Computed values

Task: estimate the RPBE on rescaled r²SCAN geometries result for the Ni-H pair (Ni on Cu's site and interstitial H) in Cu (Fm-3m) (108-site supercell, 1.64 Å apart, sharing 4 host neighbours, H beside 5 Cu) (remark: not checked against measurements).
Answer: Eb (positive if bound) 0.186 eV

Task: estimate the r2SCAN meta-GGA result for F on O's site next to Y on Zr's site in HfZrO4 (Pc) (polar orthorhombic phase, Hf and Zr in alternate (001) planes, charge -2, on the O site with 2 Zr at 2.04 to 2.16 Å and 1 Hf at 2.13 Å, atom: Zr with 6 O at 2.10 to 2.42 Å and 1 F at 2.32 Å, 2.3 Å from the defect).
Answer: ground-state Bader charge of Zr 2.23 e and Δq_Bader(Zr) relative to the pristine bulk -0.44 e

Task: estimate the RPBE//r²SCAN+rVV10 result for the reaction I(g) → I(surface) on I-adsorbed TiN(100) (θ = 8.4 I/nm², initially adsorbate-free surface) (A = 0.71 nm² per surface cell) (remark: not checked against measurements).
Answer: coverage-averaged reaction energy, 0 → this coverage -1.57 eV

Q: What does r²SCAN ΔSCF give for a Ga atom (neighbours O at 1.80, 1.83 and 1.89 Å; H at 1.65 Å; nearest metal Zn at 3.11 Å; 1.65 Å from the defect) at an O vacancy holding one H (charge -1; as H on metal; the missing O was bonded to 2 Ga and 2 Zn; nearest metals Ga at 1.7 Å, Zn at 2.1 Å, Ga at 2.3 Å, Zn at 2.4 Å and Zn at 2.8 Å) in amorphous Ga-Zn-O with Ga:Zn = 1:1 (remark: not checked against measurements; a learned potential made the glass; it may ionize in a larger cell; metals trap two of the electrons; without the cell's charged background, about 0.2 eV higher per unit of positive charge)?
A: The XPS chemical shift ΔEb of the Ga 2p level relative to its mean in the defect-free film is -0.18 eV.

Task: estimate the rev-vdW-DF2 result for the band of the rock of CH3 bonded to N (the 3rd highest in wavenumber of 4 such; one mode per cell) at the reacting site after the step SiMe3(NMe2) → SiMe3* + NMe2* on Mo(110) (clean) (A_cell = 1.1 nm²) (remark: such values missed their lab check in r2SCAN+rVV10; the product may have lower forms).
Answer: ω_harm 1042 1/cm

Q: What does DD-PBE0 give for interstitial H in amorphous In-Zn-O with an In/Zn atomic ratio of 1/3 (simulation cell of 153 atoms, sample ID 3, Fermi level at the conduction band bottom, energies vs. ½H₂) (remark: a learned potential made the glass; the activation energy is too high, to judge by measurements)?
A: The formation plus migration energy for long-range diffusion, from the lowest-energy site, charge state +1 is 0.13 eV.

Task: estimate the harmonic transition-state theory on r²SCAN+rVV10//rev-vdW-DF2 result for CH₃CH₂I* → C₂H₅* + I* on Ru(0001) precovered with 1.3 dmpd nm⁻² (1.59 nm² cell, dmpd: 2,4-dimethylpentadienyl) (remark: the same calculation in rev-vdW-DF2 missed its lab check on clean surfaces' barriers; further bonds break past the saddle).
Answer: log10 kf(200 °C) in s⁻¹ 11.5, log10 kf(300 °C) in s⁻¹ 11.7, log10 kf(400 °C) in s⁻¹ 11.9 and lg(k_rev/s⁻¹) at 300 °C, site-normalised, unit coverages -3.3

Q: What does DD-r²SCAN give for a substitutional Nb impurity at the Hf site adjacent to interstitial F in monoclinic hafnium oxide (P2₁/c) (lowest-energy structure taken separately for each charge) (remark: not checked against measurements)?
A: The P_min (q = 0), lowest principal value of the elastic dipole tensor Pij (P > 0 for expansion) is -6.6 eV, the intermediate eigenvalue of the elastic dipole tensor in charge state 0 (positive for lattice expansion) is -0.7 eV and the highest principal component of the elastic dipole tensor, P_max (charge state 0, positive for expansion of the host) is 3.9 eV.

Q: What does HSE06 ΔSCF on r²SCAN geometries give for the nearest metal to an H on metal at interstitial H (charge -1) in amorphous mixed oxide of indium, gallium and zinc in the atomic proportions 1:3:6 (remark: not checked against measurements; a learned potential made the glass; without the cell's charged background, about 0.2 eV higher per unit of positive charge; some sites include a lasting rearrangement of the glass; most sites probably have a lower form)?
A: The mean core-level binding-energy shift ΔEB of Zn 2p (18 sites bonded to 3 O and 1 H, zero at the Zn average of the defect-free film) is 0.10 eV and the mean core-level binding-energy shift ΔEB of Zn 2p (5 sites bonded to 4 O and 1 H, zero at the Zn average of the defect-free film) is 0.04 eV.

Q: What does r2SCAN meta-GGA give for diffusion of interstitial F in Ti₅Si₃ (pentatitanium trisilicide) (P6₃/mcm) (F surrounded by 2 Si and 3 Ti at the rate-determining saddle point for three-dimensional diffusion)?
A: The net Bader charge of fluorine is -0.98 e and the F Bader volume is 8.7 Å^3.

Q: What does DD-RSH-CAM give for a substitutional C impurity at the Ga site in GaAlSb₂ (P-4m2) (atomically ordered alloy) (remark: this method missed its lab check on levels)?
A: The full width at half maximum of the emission band at 300 K for hole capture at charge 0 is 0.19 eV.

Task: estimate the transition-state theory on r²SCAN+rVV10 with RPBE's prefactor result for a single Co adatom at a close-packed step of fcc Co(100) (remark: this method missed its lab check on barriers).
Answer: Γ_edge per path for hops along the step foot at 25 °C 5.7e+06 s⁻¹, Γ_edge per path for hops along the step foot at 100 °C 8.5e+07 s⁻¹, Γ_edge per path for hops along the step foot at 250 °C 1.9e+09 s⁻¹ and Γ_edge per path for hops along the step foot at 400 °C 1e+10 s⁻¹

Q: What does r2SCAN meta-GGA give for AlN:Sn (P6₃mc) with [Sn] = 6.7×10²⁰ cm⁻³ (1.39% of Al sites) (without spin-orbit coupling, periodic arrangement of neutral dopant atoms, undoped bulk r2SCAN cell dimensions) (remark: not checked against measurements)?
A: The conduction-band velocity normalised to the undoped value, after correction for supercell folding, at the energy to which one electron per dopant would fill the band is 0.82, the Bloch character of the unfolded conduction band at the filling level for one electron per dopant atom is 72 %, the Sn character of the CB (at EF for 1 e⁻ per dopant) is 7.5 % and the fraction of the conduction band on the replaced host atom prior to doping, at the filling level for one electron per dopant is 0.6 %.

Q: What does r2SCAN meta-GGA give for the 16 O atoms (those within 4 Å of the defect) at an O vacancy holding one H (charge -1; as H on metal; the missing O was bonded to 2 In and 1 Ga; nearest metals Ga at 1.7 Å, In at 1.8 Å, In at 2.2 Å, Ga at 3.1 Å and Ga at 3.4 Å) in amorphous mixed oxide of indium, gallium and zinc in the atomic proportions 3:2:1 (remark: not checked against measurements; a learned potential made the glass; it may ionize in a larger cell; metals trap two of the electrons, and in HSE06 such forms are almost never as stable as charge +1; without the cell's charged background, about 0.2 eV higher per unit of positive charge)?
A: The mean O 1s ΔBE (initial state, same atoms, defective minus defect-free) is -0.13 eV.

Task: estimate the DFT (PBEsol) result for randomly placed F atoms on Si sites in ZrSi2 (Cmcm) (5.9 per 100 lattice sites, or 9% of the Si sites) (remark: many defects may have changed form on relaxing).
Answer: ρ 4.92 g/cm^3 and relative volume difference from the pristine crystal with the same number of sites (uncertain by 0.5 percentage points or more) 0.5 %

Q: What does r²SCAN+rVV10//rev-vdW-DF2 give for *CHC(C)NH₂ → *CHC(C)NH + *H on the Co/Si-terminated CoSi₂(110) facet (remark: not checked against measurements)?
A: The reaction energy with each species adsorbed separately is -0.58 eV.

Task: estimate the RPBE on r²SCAN geometries result for a substitutional Cd impurity at the Si site in Mo₃Si (trimolybdenum silicide) (Pm-3n) (remark: not checked against measurements).
Answer: heat of solution of cadmium (references: bulk Cd and bulk Si) 2.72 eV

Task: estimate the DD-r²SCAN result for Sn on C's site next to interstitial H in C (Fd-3m) (in its lowest form at each charge).
Answer: P_min (q = +1, EF at VBM), lowest principal value of the elastic dipole tensor Pij (P > 0 for expansion) 43.9 eV, intermediate principal component of the defect elastic dipole in charge state +1, Fermi energy at the valence-band maximum, positive for a defect that expands the host 61.3 eV and elastic dipole tensor, max. principal value (q = +1, EF at VBM, > 0 for expansion) 61.3 eV

Task: estimate the r²SCAN on r²SCAN+rVV10 geometries result for a surface Si atom (bonded to Si and 2 Ge, and to Cl of the adsorbate; 0.4 Å below the adsorbate-free surface's top heavy atom) beside reacted TiCl4 (split into Cl3Ti (on Ge and Si) and Cl (on Si)) on bare Si₀.₅Ge₀.₅(100) in the p(2×2) buckled-dimer reconstruction (adsorbed at a surface density of 0.82 × 10¹⁴ per cm²) (remark: one random arrangement of the alloy; other products may be lower).
Answer: Bader charge on Si in the ground state 0.74 e and atoms-in-molecules (AIM) charge on Si with the core vacancy present and its charge counted -0.11 e

Q: What does r2SCAN meta-GGA give for Cl on C's site next to Sc on Si's site in 4H-SiC (P63mc) (4H polytype, charge 0, on the C site with 4 Si at 1.89 Å and the Si site with 4 C at 1.88 to 1.89 Å) (remark: such values missed their lab check)?
A: The initial-state C 1s core-level binding-energy shift relative to the perfect crystal (single atom 2.4 Å from the defect center, lower value of the 2 inequivalent sites at that distance) is -0.91 eV, the initial-state C 1s core-level binding energy shift relative to the pristine crystal for an atom 2.4 Å from the defect center (higher value of 2 inequivalent site types at that distance) is -0.83 eV, the C 1s binding energy shift relative to defect-free bulk in the initial-state approximation (single atom 2.5 Å from the defect centre) is -0.91 eV, the initial-state C 1s core-level binding-energy shift relative to the perfect crystal (single atom 3.4 Å from the defect center, lower value of the 2 inequivalent sites at that distance) is -0.16 eV, the carbon 1s initial-state chemical shift in binding energy, referenced to the perfect lattice and averaged over the 3 atoms in the higher-valued of 2 distinct sets lying 3.4 Å from the centre of the defect is 0.34 eV and the C 1s binding energy shift relative to defect-free bulk in the initial-state approximation (single atom 3.6 Å from the defect centre) is 0.83 eV.

Q: What does r²SCAN with half a core hole give for an O atom (of a hydroxyl; neighbours Ga at 1.90 Å (which has 4 O), Zn at 2.11 Å (5 O), Zn at 2.14 Å (5 O); H at 1.000 Å; 1.0 Å from the defect) at interstitial H (charge +1; as a hydroxyl; nearest metals Ga at 2.3 Å, Zn at 2.4 Å, Ga at 2.5 Å, Ga at 2.5 Å and Zn at 2.6 Å) in amorphous Ga-Zn-O with Ga:Zn = 2:1 (1 eV smearing, energy calibration from the experimental ZnO peak position) (remark: not checked against measurements; a learned potential made the glass)?
A: The maximum cross-section σ_max of the 1st of 2 O K-edge absorption peaks is 1.00 Mb and the O K-edge XANES peak height (absolute cross section, 2nd of 2 peaks) is 2.07 Mb.

Q: What does ωB97X-D3(BJ) give for gaseous VEt3(OH)⁻ (triplet, anion of: triethyl(hydroxo)vanadium)?
A: The net Hirshfeld charge on the V atom is 0.33 e, the sum of Hirshfeld atomic charges within each ethyl group is -0.34 e, the q_Hirshfeld(OH) is -0.32 e, the Hirshfeld spin density on V is 1.88, the Hirshfeld spin population on each ethyl ligand is 0.02 and the unpaired spin population on the hydroxyl ligand from Hirshfeld analysis is 0.04.

Task: estimate the HSE06 hybrid DFT result for Ca on Al's site next to Cl on O's site in α-Al2O3 (R-3c) (charge +2, spin 1, about C1 symmetry, nucleus: O with 4 Al at 1.87 to 2.24 Å and 1 O at 2.11 Å, with the most spin).
Answer: local p-channel spin population (PAW-sphere projection) 0.481 electrons

Q: What does rev-vdW-DF2 give for the reaction Rh(cod)(Cp)* → Rh(Cp)* + cod* on Rh(211) precovered with 7.3 CO per nm² (1.78 nm² cell, cod: 1,5-cyclooctadiene) (remark: this method missed its lab check on clean surfaces' barriers; the barrier may be far too high, as the path may not begin at the reactant's lowest pose; DFT didn't follow the whole path; the clean surface's value is doubtful)?
A: The ΔEa,app (covered − clean), with gas-phase reference states is 1.84 eV.